First-principles data

[HSEsol] ordered Rb0.5K0.5C [Pmm2, #25] (remark: doubtful: it includes the strain energy of another functional's geometry): total energy with respect to the Pmmn-ordered phase = 32.52 meV/atom
[r²SCAN] NbMoS4 [Pmma, #51] (remark: doubtful: it includes the strain energy of another functional's geometry): total energy with respect to the Pmmn-ordered phase = 0.630 meV/atom
[HSE06+D3(BJ)] TeSeO4 [Pmm2] (remark: doubtful: it includes the strain energy of another functional's geometry): total energy with respect to the Pmmn-ordered phase = 8.608 meV/atom